First-principles data

beta-ReO$_2$ was studied in DFT-PBEsol, where its mass per unit volume equals 11.73 g/cc and its total density of states (TDOS) at E$_F$ equals 0.31 per eV per atom. Measurements on ReO2 (Pbcn) find a density of 11.4 g/cm³ (orthorhombic).
alpha-Hg$_2$MoO$_4$ was studied in DFT (r2SCAN), where its volume per atom equals 16.4 Å³ per atom.
Cr$_4$O$_5$(OH)$_3$ (Pm, no. 6) was studied in PBE+U, where its mass per unit volume equals 4.46 g/cc and its total density of states (TDOS) at E$_F$ equals 0.08 per eV per atom.
Within DFT (r2SCAN), intermetallic ZrHgZn (P6$_3$/mmc, no. 194) (remark: the magnetic order is undecided) is found to have a max. atomic moment of 0.17 μB, a saturation magnetic polarisation J$_s$ of 0.06 T, a magnitude of the spin polarisation P at the Fermi energy of 19 % and an energy advantage of parallel spin alignment over the best alternative arrangement of 0.0 meV per magnetic atom.
radium thorium chloride (RaThCl$_6$) (Fdd2, no. 43) was studied in DFT-PBE, where its total magnetic moment per atom equals 0.00 μB/atom.
Within hybrid DFT (HSE06), LaScF6 (Fm-3m) is found to have a calculated minimum vertical gap between the valence and conduction bands of 9.30 eV.
manganese oxide (Mn$_2$O$_3$) (Cc, no. 9) was studied in r²SCAN+U+rVV10, where its formation energy per atom equals -1.97 eV atom⁻¹. When Mn2O3 (phase not stated) is measured, the formation enthalpy is -220.7 kcal/mol, or -1.914 eV/atom (298 K, solid-electrolyte EMF).
Within DFT (r2SCAN), RbSiON (Pca2$_1$, no. 29) is found to have a total magnetic moment per atom of 0.00 μB/atom.
Within r²SCAN+rVV10, Bi$_2$TeSe (P3m1, no. 156) is found to have a volume per atom of 32.4 Å³ per atom.
AgBS$_3$ (P2$_1$/c, no. 14) was studied in DFT (r2SCAN), where its volume per atom equals 19.7 Å³ per atom.
intermetallic CsCaBi (P4/nmm, no. 129) was studied in HSE06 with spin-orbit coupling, where its calculated bandgap energy equals 1.23 eV.
manganese iron technetium oxide (MnFe$_2$TcO$_6$) (R3, no. 146) was studied in r²SCAN+U, where its decomposition energy ΔE$_d$ (compound minus competing phases) equals 26 meV/atom.
rubidium hafnium oxide (Rb$_2$HfO$_3$) (Cmcm, no. 63) was studied in DFT (r2SCAN), where its mass per unit volume equals 5.69 g/cc and its cohesive energy (E$_{coh}$) equals 5.43 eV atom⁻¹.
(C$_4$H$_4$N$_2$)(C$_2$N$_2$S)$_2$ (P$\bar{1}$, no. 2) was studied in r²SCAN+D4, where its volume per atom equals 13.1 Å³ per atom.
Within DFT (r2SCAN), hexagonal CeCo₄B (P6/mmm) is found to have a mass per unit volume of 8.65 g/cc, a decomposition energy ΔE$_d$ (compound minus competing phases) of 40 meV/atom, a cohesive energy (E$_{coh}$) of 5.03 eV atom⁻¹ and a total density of states (TDOS) at E$_F$ of 0.84 per eV per atom.
Within HSE06+D3, rubidium technetium fluoride (RbTcF$_5$) (P4/mmm, no. 123) is found to have a calculated bandgap energy of 3.71 eV.